When trigonal Zr3PdCu2Al3 (space group P31m, No. 157) is calculated with DFT-PBEsol, the density of states within about 0.4 eV of the Fermi level is 0.561 states/eV per atom.
We ran DFT-r2SCAN on a copper substitutional on iridium in Cu3Au-type VIr3 (site fraction 1/24) and found that its density of states within about 0.4 eV of the Fermi level is 0.641 states/eV per atom.
We ran DFT (LDA) on a neutral iron monovacancy in cubic Fe3Sn7 (space group Im-3m, No. 229) (tin-rich, 40 atoms/cell) and found that its defect formation energy is 0.42 eV.
We ran DFT-PBEsol on a (100) film of Rb2AuCuTe2 (about 8 Å thick (on the ordered crystal's own axes)) and found that its electron affinity is 2.22 eV.